Calculated properties

With BLYP, we obtain for the tetragonal Sc3Au2Cu(1 1 0) surface (P4/mmm) (9.4 Å thick film) a calculated electronic band gap of 0.00 eV.
Calculations on the hexagonal TiPo(10-10) surface (P6_3/mmc) (12.9 Å thick film) with r2SCAN yield a calculated electronic band gap of 0.00 eV.
Calculations on the orthorhombic ordered CdS0.4Te0.6(1 0 0) surface (Imm2) (4.4 Å thick film) with PBEsol yield a calculated electronic band gap of 2.07 eV.
With r2SCAN, we obtain for the orthorhombic RaAg2SiSe4(1 0 0) surface (I222) (10.3 Å thick film) (remark: doubtful: the cells may differ in a second way, such as a distortion that only some of them made, so their differences needn't come from the stated change) a calculated electronic band gap of 1.11 eV.
With PBEsol+DMFT, we obtain for monoclinic FeCo4Pd3 (Pm) a calculated electronic band gap of 0.00 eV.
Calculations on tetragonal ordered Hf0.75Zr0.25Fe (P4/mmm) with HSE06 yield a calculated electronic band gap of 0.00 eV.
Calculations on rhombohedral Ta7Rh6 (R-3m) with HSE06 yield a calculated electronic band gap of 0.00 eV.
With r2SCAN+rVV10, we obtain for Li2OsCl6 (R-3) a calculated electronic band gap of 0.00 eV.
With HISS, we obtain for the (110) surface of In3As2Sb (Cmc21) (4.3 Å film) a calculated electronic band gap of 2.51 eV.
With PBEsol, we obtain for the (10-10) surface of Mg2RuGa (P63/mmc) (11.2 Å film) a calculated electronic band gap of 0.00 eV.
Calculations on the (10-10) surface of MgCuSb (P63mc) (15.0 Å film) with r2SCAN yield a calculated electronic band gap of 0.00 eV.
With r2SCAN, we obtain for the monoclinic SnGe5(0 0 1) surface (P2_1/m) (10.1 Å film with H-terminated surfaces) a calculated electronic band gap of 0.25 eV.